First-principles data

SnTe2 (tin ditelluride) (space group #12), substitutional Se on the Te site (Se_Te), 1 of 16 replaced
functional: rVV10
DOS within ~0.4 eV of EF: 0.628 states/eV per atom

Sn2Zn3Au2 (space group #194), substitutional Cd on the Au site (Cd_Au) (11-fold site), 1 of 12 replaced
functional: r2SCAN+SOC
DOS within ~0.4 eV of EF: 0.310 states/eV per atom

Ti2C (space group I41/amd), Si substituting for C, 1 in 8
functional: r²SCAN
DOS within ~0.4 eV of EF: 0.564 states/eV per atom

Nb3Ti (space group #225), neutral Nb vacancy (V_Nb) (next to 4 Nb and 4 Ti), simulation box of 32 atoms
functional: r²SCAN
DOS within ~0.4 eV of EF: 1.466 states/eV per atom

B20 nickel monosilicide (space group #198), substitutional Rh on the Si site (Rh_Si), 1 of 16 replaced
functional: DFT-LDA
DOS within ~0.4 eV of EF: 0.347 states/eV per atom

GaZn2CuSe4 (space group #160)
functional: BEEF-vdW
DOS within ~0.4 eV of EF: 0.215 states/eV per atom

MgPdGa (space group P-62m)
functional: r2SCAN+rVV10
DOS within ~0.4 eV of EF: 0.345 states/eV per atom

Al8Cr4Lu (space group #139)
functional: GGA-PBEsol
DOS within ~0.4 eV of EF: 0.745 states/eV per atom

Ni3PdCaB (space group #191), substitutional Al on the B site (Al_B), 1 of 6 replaced
functional: r2SCAN+rVV10+SOC
DOS within ~0.4 eV of EF: 0.552 states/eV per atom

Al4Fe2Sc (space group #139), substitutional Tl on the Al site (Tl_Al), 1 of 16 replaced
functional: r2SCAN+rVV10
DOS within ~0.4 eV of EF: 0.510 states/eV per atom
spin polarisation near the Fermi level: -16.44 %
total magnetic moment per cell: 17.4 Bohr magnetons
maximum local spin moment: 2.454 Bohr magnetons

Ga6AgBa (space group #123)
functional: r2SCAN+D3(BJ)
remark: doubtful: the average over energy may be far from the value at the Fermi level itself, and can even change the other way
DOS within ~0.4 eV of EF: 0.290 states/eV per atom

MgTiZn (space group P4/nmm)
functional: r²SCAN
DOS within ~0.4 eV of EF: 0.669 states/eV per atom

Sn6Fe6Ti (space group #191), substitutional In on the Sn site (In_Sn) (site 1 of 3), 1 of 18 replaced
functional: r²SCAN
remark: not the ground state
DOS within ~0.4 eV of EF: 0.456 states/eV per atom
spin polarisation near the Fermi level: -23.06 %
total magnetic moment per cell: 46.58 Bohr magnetons
maximum local spin moment: 2.672 Bohr magnetons

Nb2WCN2 (space group P-6m2), F substituting for N, 1 in 8
functional: HSE
DOS within ~0.4 eV of EF: 0.225 states/eV per atom

Cu2MoHf5 (space group #69)
functional: BEEF-vdW
DOS within ~0.4 eV of EF: 0.988 states/eV per atom

GaPtHf (space group #190), substitutional Sc on the Hf site (Sc_Hf), 1 of 12 replaced
functional: r²SCAN
DOS within ~0.4 eV of EF: 0.314 states/eV per atom